Computed values

compound & symmetry & system & functional & remark & result \\
\hline
orthorhombic Co$_2$Pt$_2$Cu intermetallic & Imm2 & (010) surface, d$_{slab}$ = 3.6 Å & HSE06 hybrid DFT & - & WF 4.63 eV \\
orthorhombic cesium bismuth fluoride CsBi$_2$F$_7$ & Cmmm & - & r2SCAN meta-GGA & doubtful & electron band mass 0.63 m0 \\
trigonal yttrium platinum boride YPt$_2$B & P3$_2$12 & Ir substituting for Pt (IrPt), 1 out of 18 & HSE06 hybrid DFT & doubtful: it includes the strain energy of another functional's geometry & energy of substitution 0.52 eV \\
monoclinic Ge$_6$TeSe$_5$ & Cm & (010) surface, d$_{slab}$ = 17.8 Å & SevenNet-0 (machine-learned potential) & - & surface formation energy 0.21 J/m^2 \\
tetragonal Au$_4$Cu intermetallic & I4/m & (100) surface, d$_{slab}$ = 12.8 Å & vdW-DF-cx & - & N(E) within ~0.2 eV of E$_F$ 0.266 states/eV per atom \\
Ti4Rh3 & R-3 & neutral C interstitial, 28-atom cell & optB86b-vdW & - & N(E) within ~0.4 eV of E$_F$ 1.003 states/eV per atom \\
CoCrP2 & P21/m & (001) surface, 11.6 Å film & DFT-LDA & - & WF 5.42 eV \\
Cd3S2O & Cc & - & HSE06 hybrid DFT & - & calculated band gap 1.60 eV \\
orthorhombic W$_5$Ag intermetallic & Cmmm & (010) surface, d$_{slab}$ = 13.9 Å & HISS & - & N(E) within ~0.2 eV of E$_F$ 0.666 states/eV per atom \\
monoclinic RuCo$_2$Ni$_2$ intermetallic & C2/m & (100) surface, d$_{slab}$ = 10.8 Å & DFT (PBEsol) & - & WF 5.01 eV \\
orthorhombic ZrIr intermetallic & Cmcm & (001) surface, d$_{slab}$ = 8.6 Å & DFT (PBEsol) & - & N(E) within ~0.2 eV of E$_F$ 0.763 states/eV per atom \\
Ba4GaTaO8 & Cmmm & As substituting for O (next to 1 Ga and 1 Ta), 1 in 24 & r2SCAN meta-GGA & - & lattice parameter a 5.951 Å; cell length b 13.12 Å; unit cell dimension c 5.967 Å; average bond length at the dopant site (2 nearest neighbors) 2.454 Å; atomic volume change ΔΩ/Ω$_0$ 6.135 % \\
monoclinic hafnium zirconium titanium nitride Hf$_8$Zr$_3$TiN$_4$ & C2/m & - & PET-MAD-S 1.6 (machine-learned potential) & - & bulk elastic modulus 131 GPa \\
xenotime-type holmium(III) arsenate & - & - & DFT (PBEsol) & - & highest spin moment of any atom 3.874 μB \\
La2Sb & P4/nmm & (101) surface, 16.4 Å film & HSE06 hybrid DFT & doubtful: it includes the strain energy of another functional's geometry & surface formation energy 0.97 J/m^2 \\
orthorhombic rubidium gold bromide Rb$_4$AuBr$_3$ & Cmmm & neutral Br vacancy (VBr) (site 2 of 2), 32-atom cell, μ$_i$ = μ$_i$(pure element) & PET-OMat-S+D3(BJ) (machine-learned potential) & - & defect formation energy 4.09 eV \\